DFT results

formula & symmetry & system & method & result \\
\hline
Pt₂Cd & P-3m1 & constrained to the Pt₂Ag lattice & MS0 & computed E_gap 0.0 eV \\
Cs₂H₂S & I4/mmm & - & DFT (PBEsol) & elastic modulus C33 28.51 GPa; elastic modulus C44 5.26 GPa; Poisson's ratio (Voigt–Reuss–Hill average) 0.302; longitudinal wave velocity of the polycrystalline aggregate 2.631 km s⁻¹; transverse acoustic velocity v_T in polycrystalline form 1.401 km s⁻¹; Debye temperature from elastic wave velocities 158.2 K \\
HfZr₂C & Cmmm & - & MACE-MPA-0 (machine-learned potential) & volume per atom 18 A^3/atom \\
double perovskite La₂FeCoO₆ & R-3 & - & hybrid DFT (HSE06) & hole effective mass m_h* harmonically averaged over directions 0.846 m0; maximum local spin moment 4.095 μ_B \\
FrKTiCl6 & F-43m & - & hybrid DFT (HSE06) & ΔH_f -1.9 eV per atom \\
Na₂AuH₅ & I4mm & - & DFT (r2SCAN) & hole effective mass m_h* harmonically averaged over directions 0.636 m0 \\
YZr₃N₄ & Cmmm & - & DFT (PBEsol) & ΔH_f -1.9 eV per atom \\
CaZn₂P₂ & P-3m1 & +4.5% [11-20] uniaxial strain, lateral dimensions fixed & optB88-vdW & computed direct band gap 0.612 eV \\